{"formula": "Sc2Mg2Zn", "sg": "I4/mmm, #139", "xc": "r²SCAN+rVV10", "theoretical electronic band gap [eV]": 0.00}
{"formula": "Zr2AlSi2", "sg": "P4/mbm, #127", "xc": "r²SCAN", "√⟨v_F²⟩ [10⁵ m/s]": 3.58, "plasma frequency along the a axis [eV]": 4.00, "ħω_p,b [eV]": 4.00, "c-axis plasma frequency [eV]": 3.28}
{"formula": "Zn3BeTe4", "sg": "P-43m, #215", "xc": "Boltzmann equation in r²SCAN", "off-diagonal share of the lattice thermal conductivity at 300 K from r2SCAN Boltzmann transport [%]": 0.87, "κph anisotropy ratio (max/min, 300 K, r2SCAN-BTE)": 1.00, "300 K lattice thermal conductivity (LTC) in the lowest-κ direction from r2SCAN Boltzmann transport calculations [W/mK]": 15.35, "mean ratio of phonon line width to phonon frequency at 300 K (DFT-BTE, r2SCAN) [%]": 0.65, "average lattice thermal conductivity at 300 K from the Boltzmann transport equation with r2SCAN [W/mK]": 15.35, "isotropically averaged lattice contribution to the thermal conductivity for a crystallite size of 50 nm at 300 K (DFT, r2SCAN) [W/mK]": 4.5}
{"formula": "MoSi2-type Ti2Zn", "xc": "rev-vdW-DF2", "net magnetization [Bohr magnetons per atom]": 0.00}
{"formula": "Ca3PbSe4", "sg": "Pmmm, #47", "xc": "r²SCAN+rVV10", "V/N [Å³/atom]": 26.7}
{"formula": "SrTe2", "sg": "I4/mcm", "xc": "AMSET without the carriers' screening of phonons (r²SCAN's bands fitted to HSE06's, with spin-orbit coupling)", "σ (p = 10¹⁹ cm⁻³, 600 K, AMSET) [S/cm]": 44}
{"formula": "Ti4AlC3", "sg": "P63/mmc", "xc": "r²SCAN, from the Fermi surface", "direction-averaged plasma frequency [eV]": 3.02}
{"formula": "Ga4Al2O9", "sg": "C2/m, #12", "xc": "r²SCAN", "formation energy from the elements [eV per atom]": -2.49}